First-principles data

reaction Mo((CH3)3CN)2(CH3NCH2)(N(CH3)2)* → Mo((CH3)3CN)2(N(CH3)2)* + CH3NCH2* on Si-terminated Mo5Si3(110) by rev-vdW-DF2 (remark: the barrier may be too low, as DFT didn't follow the whole path) -> r(Mo···N) of the scissile bond in the transition structure 2.81 Å, magnitude of the imaginary frequency at the transition state in the rigid-slab approximation 69 cm⁻¹, total net Bader charge of the adsorbed species in the TS geometry -1.57 e, ZPE correction to the forward barrier 0.00 eV